## Ag2CdSiS2Se2 (C2), +1.6% biaxial strain in the (001) plane
TASK results
CBM effective mass: 0.22 mₑ